With PET-MAD-S 1.6 (machine-learned potential), we obtain for tetragonal Mo1 Nb1 Si6 V8 (space group I-42m) a bulk modulus of 186 GPa.